Calculated properties

Task: estimate the DFT-PBEsol result for Ca4YSe5 in I4/m.
Answer: formation energy from the elements -2.00 eV per atom

Task: estimate the HSE06+D3(BJ) result for a sheet of BaV2F12 in P1 (1 layer).
Answer: theoretical band-gap energy 4.99 eV